| Compound | Symmetry | Functional | Result |
|---|---|---|---|
| (01-12)-oriented SrGa2As2O7 surface | R32 | r2SCAN | specific surface energy 0.8 J/m^2 |
| ScHf3 | Pm-3m | r2SCAN | cell volume per atom 23 Å^3/atom |
| Li2HgSiO4 | I-42m | r2SCAN | maximum thickness-extensional electromechanical coupling k_t² 2.4 %; maximum longitudinal piezoelectric strain coefficient 5.7 pC/N; piezoelectric coefficient e_33 along the direction of its maximum 0.70 C m⁻²; maximum effective transverse piezoelectric coefficient e31,f 0.63 C m⁻²; maximum longitudinal piezoelectric voltage coefficient 53.5 mV m/N; max. harvester FoM e31,f²/ε 4.9 GPa |
| CaMo2O4 | Fd-3m | r2SCAN+U+rVV10 | 4-phonon to total scattering rate ratio τ_4ph⁻¹/τ_tot⁻¹ for heat-carrying modes (phonon BTE, r2SCAN+U, 300 K) 14.0 %; MFP above which phonons contribute half of κ_L at room temperature from the Boltzmann transport equation with r²SCAN+U 50.0 nm |